{"compound": "AgK2Sb3O9", "space_group": "#201", "system": "F-for-O substitution, crystallographic site 12f, atomic coordinates (0.61, 0.25, 0.25)", "method": "r2SCAN with HSE06 band edges", "remark": "further charges may be stable", "transition level above valence band (+1/-1) [eV]": 2.75, "transition level below conduction band (+1/-1) [eV]": 0.16}
{"compound": "(110) Fe2Rb8O7 surface", "space_group": "#14", "system": "outermost layer Rb, subsurface Rb, from the bulk band edges", "method": "r2SCAN+U", "ionization energy [eV]": 2.16}
{"compound": "Li2Pt(IO3)6", "space_group": "P3", "system": "C on O's site, site 3d at 0.53 0.39 0.32", "method": "r2SCAN with HSE06 band edges", "transition level above valence band (+2/0) [eV]": 1.60, "transition level below conduction band (+2/0) [eV]": 1.94, "transition level above valence band (0/-1) [eV]": 2.92, "transition level below conduction band (0/-1) [eV]": 0.61, "transition level above valence band (-1/-2) [eV]": 3.21, "transition level below conduction band (-1/-2) [eV]": 0.33}
{"compound": "olivine-type MgCaGeO4", "system": "neutral vacancy on the Ca sublattice, at the Ca-rich extreme", "method": "DFT-r2SCAN", "change of net moment [μB]": 0.0}